Calculated properties

S₃Si (space group P1) (no spin) was studied in r²SCAN+rVV10, where its formation energy equals -0.55 eV/atom.
Within r2SCAN meta-GGA, HfZrO2 (space group P-6) is found to have a density of 9.90 g/cm³, an energy above competing phases of 39 meV/atom, a cohesive energy of 7.28 eV/atom and a states at Fermi level of 0.02 per eV per atom.
Ag2HfSiO5 (space group P21/c) was studied in r2SCAN meta-GGA, where its density equals 6.87 g/cm³, its energy above competing phases equals 80 meV/atom and its cohesive energy equals 5.71 eV/atom.
Within r²SCAN+rVV10, BiLiS₂ (space group Pnnm) is found to have a formation energy of -0.82 eV/atom.
AgCoMoSiVZn (space group P1) was studied in r2SCAN meta-GGA, where its formation energy equals -0.23 eV/atom.
Within r2SCAN meta-GGA, BCo₇H₉Nd₅ (space group P4/nmm) is found to have a volume of 12.9 Å³/atom.
The (112) surface of Cs2Au2Sn (space group I41/amd) was studied in r2SCAN meta-GGA (remark: perhaps lowered by a distortion), where its surface energy equals 0.22 J/m2.
CuIn₅Sr (space group P4mm) (no spin) was studied in r2SCAN meta-GGA, where its formation energy equals -0.29 eV/atom.
Nb3V2N6 (space group P63/mcm) was studied in GGA-PBEsol, where its largest atomic moment equals 0.30 μB, its magnetisation equals 0.07 T, its size of the spin polarisation at Fermi level equals 24 % and its lead of parallel spins over the best other order equals 5 meV per magnetic atom.
Within r²SCAN+rVV10, CrNbRuSe6 (space group P1) is found to have a volume of 20.9 Å³/atom.
Within r2SCAN meta-GGA, Ge₂La₃Nb₂ (space group P4/nmm) (remark: the magnetic order is undecided) is found to have a largest atomic moment of 0.23 μB, a magnetisation of 0.08 T, a size of the spin polarisation at Fermi level of 35 % and a lead of parallel spins over the best other order of 0.0 meV per magnetic atom.
Within r2SCAN meta-GGA, La3BiO6 (space group Cmc21) is found to have a net magnetic moment of 0.00 μB/atom.
PbSnTe₂ (space group R3̄m) was studied in HSE06 hybrid DFT, where its computed least direct gap equals 0.66 eV.
GeO₆Sr₂Tc (space group Fm3̄m) was studied in HSE06 hybrid DFT, where its computed least direct gap equals 2.26 eV.
Within r²SCAN+DMFT at 600 K with J = 0.5 eV and a fixed double counting, paramagnetic, Fe₂GeNb₄ (space group Cmmm) (j: 0.5, double counting: fixed, bands: r2scan, kelvin: 600) is found to have a paramagnet's gap by DMFT of 0.0 eV, a paramagnet's largest lasting local moment along one axis by DMFT of 0.60 μB and a largest instantaneous local moment along one axis by DMFT of 1.75 μB.
Pd₅V (space group P4/nmm) was studied in r2SCAN meta-GGA, where its net magnetic moment equals 0.00 μB/atom.